Calculated properties

With r²SCAN, we obtain for AgC4PN4F2 (Pbcm, #57) a m*_DOS (electrons) of 12 mₑ, a 300 K effective density of conduction-band states N_C of 1.1e+21 cm^-3, an energy separation between the two lowest conduction bands of 0.00 eV, a hole effective mass m_h* of 38 mₑ, a hole DOS effective mass of 18 mₑ and a VB effective density of states at 300 K of 2e+21 cm^-3.